Cs2MnAuCl6 in I4/mmm; DFT-PBE; density 3.81 g/cm³; cohesive energy 3.02 eV/atom
FeCoB in Fmmm; DFT-r2SCAN; density 7.87 g/cm³; energy above competing phases 45 meV/atom; cohesive energy 5.41 eV/atom; states at Fermi level 0.51 per eV per atom
Ni2FeCl6 in P42/mnm; r2SCAN+U; density 3.53 g/cm³; energy above competing phases 57 meV/atom
Ca2(CN2)F2 in P-3m1; DFT-r2SCAN; density 2.66 g/cm³; energy above competing phases 11 meV/atom; cohesive energy 5.70 eV/atom
potassium hexachlorotantalate(V) in I-4; r2SCAN+rVV10; density 3.13 g/cm³; energy above competing phases 16 meV/atom; cohesive energy 3.99 eV/atom
Ag4TiTe4 in I-42m; r2SCAN+rVV10; density 6.35 g/cm³; energy above competing phases 52 meV/atom; cohesive energy 3.35 eV/atom
ScPtAl in Pnma; DFT-r2SCAN; density 8.46 g/cm³; energy above competing phases -94 meV/atom; cohesive energy 5.67 eV/atom; states at Fermi level 0.44 per eV per atom
HfTaO4Cl in P-1, no spin; DFT-r2SCAN; density 6.66 g/cm³; cohesive energy 6.98 eV/atom
thallium nitrite in P21; DFT-PBEsol; density 6.12 g/cm³; vs measured: TlNO2 (Pm-3m): density 5.7 g/cm³ (298 K)
cubic quadruple perovskite PrMn7O12; r2SCAN+U; density 5.70 g/cm³; energy above competing phases 10 meV/atom; states at Fermi level 0.14 per eV per atom
NbRh3Be in Pm-3m; DFT-r2SCAN; density 9.96 g/cm³; cohesive energy 5.51 eV/atom; states at Fermi level 0.261 per eV per atom
RbB2F7 in C2; DFT-r2SCAN; density 2.77 g/cm³; energy above competing phases 11 meV/atom; cohesive energy 5.03 eV/atom
LiCu3O2 in Ibam; DFT-PBE; density 5.58 g/cm³; energy above competing phases -8 meV/atom; cohesive energy 3.87 eV/atom
Be3Ti7N9 in R3m; DFT-r2SCAN; density 4.84 g/cm³; energy above competing phases 42 meV/atom; cohesive energy 6.30 eV/atom; states at Fermi level 0.32 per eV per atom
FrLiMgI4 in P4/nbm; DFT-r2SCAN; density 3.87 g/cm³; energy above competing phases 15 meV/atom
K5CuSb2 in P63/mmc; DFT-r2SCAN; density 2.69 g/cm³; energy above competing phases 6 meV/atom; cohesive energy 2.14 eV/atom
TaMoSe4 in Pm; r2SCAN+rVV10; density 7.72 g/cm³; energy above competing phases 13 meV/atom; cohesive energy 5.03 eV/atom; states at Fermi level 0.45 per eV per atom
Ni2MnCl6 in P-31m; r2SCAN+U; density 3.19 g/cm³; energy above competing phases 8 meV/atom
RhHgPb in P4/mbm; r2SCAN+rVV10; density 13.36 g/cm³; energy above competing phases 11 meV/atom; cohesive energy 3.32 eV/atom; states at Fermi level 0.32 per eV per atom
MnO2 in I41/amd; DFT-r2SCAN; density 4.75 g/cm³; energy above competing phases 88 meV/atom; cohesive energy 4.89 eV/atom; vs measured: MnO2 (phase not stated): cohesive energy 1299.1 kJ/mol (enthalpy of atomisation at 298 K); MnO2 (pyrolusite, P42/mnm): density 5.08 g/cm³
Li4CuTeO6 in C2/m; DFT-r2SCAN; density 4.39 g/cm³; cohesive energy 4.18 eV/atom
ErCu2In in Fm-3m; DFT-PBE; density 9.43 g/cm³; energy above competing phases 26 meV/atom; states at Fermi level 0.36 per eV per atom
LuCo5 in P6/mmm; DFT-PBE; density 9.63 g/cm³; energy above competing phases 39 meV/atom; cohesive energy 4.99 eV/atom; states at Fermi level 1.66 per eV per atom
BaBeSiO4 in P63; DFT-r2SCAN; density 4.35 g/cm³; energy above competing phases -15 meV/atom; cohesive energy 6.29 eV/atom